Computed values

| formula | case | functional | remark | effective charge of a metal atom over its polar displacement [e] |
|---|---|---|---|---|
| single-layer SnS-type Pb₂SSe with upper Pb/S and lower Pb/Se atoms | initialized with a polar distortion and relaxed | r2SCAN | not checked against measurements | 4.3 |